DFT results

Compound & Symmetry & Case & Functional & Remark & Result \\
\hline
Fe2MnNi & R-3m & - & GGA-PBEsol & doubtful & lattice parameter a 2.435 Å; lattice constant c 24.10 Å; crystallographic density Dx 9.069 g/cm^3; mean distance to the closest neighbouring atom 2.428 Å; shortest interatomic distance 2.426 Å \\
AgHf2NZr & P2/m & N-site C (CN), 1 in 6 & HSE & - & DOS within ~0.4 eV of EF 0.352 states/eV per atom \\
Hf3Zr2Ti2N7 & C2/m & - & GGA-PBEsol & - & formation energy per atom -1.87 eV per atom \\
Pt3Se4Te2 & Cm & freestanding sheet, 1 layer & HSE06+D3(BJ) & doubtful & valence band maximum below the vacuum level 5.29 eV \\
ZrTi3Pt4Si4 & Pm & Ta substituting for Ti (site 1 of 3), 1 in 6 & r²SCAN & - & substitution energy 0.89 eV \\
ScAgP2Se6 & - & S substituting for Se in a sheet, 1 in 18 & LDA & - & valence band maximum below the vacuum level 5.91 eV \\
V2Se3 & C2/m & sheet, 2 layers & r2SCAN+D3(BJ) & - & energy of cleavage 0.50 J/m^2 \\
Mg2SeTe & R-3m & - & HSE & - & calculated band gap Eg 1.17 eV \\